DFT results

r2SCAN predicts that Ge3Si (C2/m) (ε_[001] = +3%, uniaxial) has a strain energy per atom of 8.837 meV per atom and an applied uniaxial stress (σ > 0 for tension) of 4.239 GPa.
r2SCAN predicts that AgAl (Pm) (+1.5% biaxial strain parallel to (001)) has a density of states within about 0.2 eV of the Fermi energy of 0.269 states/eV per atom, a strain energy per atom of 3.593 meV per atom and a mean in-plane stress σ_∥ (positive = tensile) of 2.277 GPa.
PBE gives cubic spinel zinc indate an atomic volume of 13.3 Å³/atom.
LDA predicts that TlGeI3 (Pm-3m) has a Poisson's ratio (Voigt–Reuss–Hill average) of 0.281, a polycrystalline P-wave velocity of 2.751 km s⁻¹, a transverse wave speed c_T in a polycrystalline solid of 1.518 km s⁻¹ and a Debye temperature Θ_D from the average sound velocity of 151.3 K.